Calculated properties

r2SCAN+rVV10 predicts that P63/mmc MoS2(0001) on F-43m ZnSe(110) has a work of separation of 0.24 J/m², a smallest cross-interface atomic separation of 3.44 Å and a dipole potential step across the interface of 0.05 eV. r2SCAN with HSE06 band edges gives the crystalline Ru3Ti/a-ZrO2 interface, with 7 interfacial O atoms per nm² (remark: a learned potential made the glass; doubtful) a p-type barrier height of 3.366 eV.